Computed values

According to DFT (r2SCAN), Mn₂W (space group #194) has a total magnetic moment per atom of 0.00 Bohr magnetons per atom.
At the DFT (r2SCAN) level, YBO3 (space group R-3c) shows a rigidity modulus of 59 GPa and a Young's modulus (Y) of 157 GPa.